Computed values

RuO2 (P42/mnm), +1.5% uniaxial strain along [100], other dimensions held | HSE12s | calculated VBM–CBM gap 0.00 eV [experiment: unstrained RuO2 (rutile, P42/mnm): band gap = 0 eV (metallic, no gap)]
YFI2 (P63/mmc), +3% biaxial strain in the (11-20) plane | r2SCAN+D3(BJ) | calculated VBM–CBM gap 2.97 eV